Formula; Space group; Case; Method; Remark; Result; measured
monoclinic ordered Sn₀.₅Si₃.₅GeC₃; Pm, monoclinic; Fe_Si center (site 6 of 7), Fe doping level: 14.3%; WC; doubtful: the cells may differ in a second way, such as a distortion that only some of them made, so their differences needn't come from the stated change; "M_tot per cell 2.036 μB; largest atomic spin magnetic moment 1.942 μB"; -
rhombohedral Hf₃TaC₂N₂; R3̄m, rhombohedral; -; PBE; -; "a 3.220 Å; c-axis length 31.45 Å"; -
trigonal TiSnSSe₃; P3m1, trigonal; neutral Se_S center, 24-atom supercell, referenced to the pure elements; PET-OMat-S+D3(BJ) (machine-learned potential); -; formation energy 0.4 eV; -
Bi2Te3; R-3m; sheet, 2 layers; PBE+D3(BJ); -; IP 4.9 eV; Bi2Te3 (R-3m): ionisation energy 5.3 eV (photoemission threshold)